Computed values

crystal & space group & theory & remark & formation enthalpy [eV/atom] \\
\hline
BaSrZr2O6 & Pmm2, no. 25 & PBE & - & -3.3 \\
NaCd13 & Fm-3c, no. 226 & PET-OMat-S (machine-learned potential) & - & 0.0 \\
Cr3NiAs4 & P-3m1, no. 164 & PBEsol & - & -0.2 \\
MnNbSe4 & P-6m2, no. 187 & LDA & doubtful: it includes the strain energy of another functional's geometry & -0.6 \\
InBPAs & P3m1, no. 156 & PET-OMAD-S (machine-learned potential) & - & 0.1 \\
RbKAs2F12 & P-1, no. 2 & AM05 & doubtful: it includes the strain energy of another functional's geometry & -2.5 \\
ScBi2FeO6 & C2/m, no. 12 & PBEsol & - & -1.7 \\
CaMoTe2Cl & I-4m2 & PET-OMat-S (machine-learned potential) & doubtful: it relaxed to a cell whose proportions differ from the given one's by over 8% & -0.7 \\
ZnPb3 & P63/mmc, no. 194 & MACE-MPA-0 (machine-learned potential) & - & 0.1 \\
barium digermanate & P-1, no. 2 & LDA & doubtful: it includes the strain energy of another functional's geometry & -2.3 \\
TaRuN & P4/nmm, no. 129 & PET-OMat-S (machine-learned potential) & - & -0.6 \\
GaAl2As2Bi & P3m1, no. 156 & PBEsol+D3(BJ) & doubtful: it includes the strain energy of another functional's geometry & -0.1 \\
TiSi2C2Sn & P3m1, no. 156 & LDA & doubtful: it includes the strain energy of another functional's geometry & 0.1 \\
Li3Cr3TiO8 & C2/m, no. 12 & PBE+U & - & -2.6 \\
Li2SrNb2Se7 & I4/mmm, no. 139 & MACE-MPA-0 (machine-learned potential) & - & -0.9 \\
SnC & P3m1 & PBE & - & 0.8 \\
Mn2FeNi & P4/mmm & PBEsol & - & 0.1 \\
TiIr2NbO8 & Cmmm & PBE & - & -1.8 \\
Fe2Co2Ni & R3m, no. 160 & LDA & doubtful: it includes the strain energy of another functional's geometry & 0.1 \\
HfZr3Se8 & P-43m & PBEsol & - & -1.1 \\
Cu2Cd2N & P4/mmm, no. 123 & PBE & - & 0.4 \\
Sc3Fe2Si3 & Cmcm, no. 63 & PBE & - & -0.8 \\
Ge3Hf3N8 & Pm & PBE & - & -0.8 \\
PbCdTe2 & P3m1, no. 156 & MACE-MPA-0 (machine-learned potential) & - & -0.4 \\
Rb2Fe2Si2O7 & P-31m, no. 162 & PBE+U & - & -2.2 \\
Pb4S2SeTe & Cmmm, no. 65 & LAK & doubtful: it includes the strain energy of another functional's geometry & -0.6 \\
W6ZnSiSe6 & P-6 & PET-OMAD-S (machine-learned potential) & - & -0.1 \\
ZrNbCN & P4/mmm, no. 123 & PBE & - & -1.1 \\
HfPI & P3m1, no. 156 & LDA & - & -1.0 \\
Fe9Ni3O16 & Pmm2, no. 25 & PBE+U & - & -1.6 \\
AlB3N3As & Pmm2, no. 25 & TPSS & doubtful: it includes the strain energy of another functional's geometry & -0.3 \\
Co5Ni2SiGe3 & P-6m2, no. 187 & WC & doubtful: it includes the strain energy of another functional's geometry & -0.2 \\